DFT results

Sc(cyclo[CCHCHCHCH]) adsorbed on Al/Sc-terminated Al3Sc(111) precovered with 10.3 N per nm², 1.16 nm² cell by rev-vdW-DF2 (remark: the surface itself rearranges; the layer rearranges into a higher form than its reference, and a lower one may exist; may include a further rebuilding of the surface) → shortest bond from adsorbate Sc to surface Sc 3.03 Å, shortest bond from adsorbate Sc to surface Al 3.32 Å, shortest bond from adsorbate C to surface Al 1.98 Å, longest Sc-C bond length within the adsorbate 2.51 Å, longest C-C bond length within the adsorbate 1.44 Å